Computed values

r2SCAN with HSE06 band edges run on TaGe2/ZnSe(001) (remark: this method failed a lab check: a barrier's change between two contacts on one III–V crystal; this method failed a lab check: a barrier's change between two nitrides or other such compounds on Si or Ge) finished: n-type barrier height = 1.29 eV, p-type barrier height = 1.00 eV